Computed values

TiMo2AlN4 (P3m1); HISS+SOC; theoretical band gap: 0.0 eV
Cu3P (Pm-3m); HSE06 hybrid DFT; theoretical band gap: 1.4 eV
Se4O9 (R-3), under biaxial strain of -3% in the (0001) plane; HSE06+D3(BJ); theoretical band gap: 3.4 eV
Eu2FeH6 (Fm-3m), under biaxial strain of +1% in the (001) plane; DFT (PBEsol); theoretical band gap: 0.0 eV
TiAgF6 (P-1), +0.5% biaxial strain in the (001) plane; HISS; theoretical band gap: 3.9 eV
chalcopyrite BeSiN2 (I-42d), pressurized to 10 GPa; HSE06 hybrid DFT; theoretical band gap: 4.9 eV
Pb2CGe (Fmm2); r2SCAN meta-GGA; theoretical band gap: 0.0 eV
LaPtSb (P63mc); N12; theoretical band gap: 0.0 eV
MoTeS4 (P2/m); OFR2; theoretical band gap: 0.0 eV
Cu2InSnSb2 (R3m), on the lattice of Au2InSnSb2; HSE06 hybrid DFT; theoretical band gap: 0.0 eV
AsPTe3 (Cm); DFT-LDA; theoretical band gap: 0.1 eV
Sc2SbAsO6 (R3m), under biaxial strain of +0.8% in the (10-10) plane; DFT (PBEsol); theoretical band gap: 3.6 eV
Sr2AlNbO6 (Fm-3m); LC-ωPBE; theoretical band gap: 10.1 eV
Ga3AsSb2 (I-4m2); DFT (PBEsol); theoretical band gap: 0.0 eV
Ca2Y2AgAuTe6 (Amm2), +2% biaxial strain in the (001) plane; HSEsol; theoretical band gap: 1.4 eV
Al2AsSb (P-4m2), -1% uniaxial deformation along [110]; DD-PBE0; theoretical band gap: 1.1 eV
PtAg5 (P-6m2); DFT-LDA; theoretical band gap: 0.0 eV
MnFe2Ga (Fm-3m), at the lattice parameters of MnFe2Si; DFT (PBEsol); theoretical band gap: 0.0 eV
AuAg4 (I4/m); HSE06 hybrid DFT; theoretical band gap: 0.0 eV
AuAsS2 (P-1); DD-RSH-CAM; theoretical band gap: 1.3 eV
NaGeP (P63mc); B3PW91; theoretical band gap: 1.6 eV
SrRuIrAs2 (I-4m2); DFT-LDA; theoretical band gap: 0.0 eV
Cs5HF4 (C2/m); DD-RSH-CAM+SOC; theoretical band gap: 6.8 eV
H2HgNCl (Pmma), ε = +1% along [010], all other strain components zero; GW (G0W0@HSE06); theoretical band gap: 5.1 eV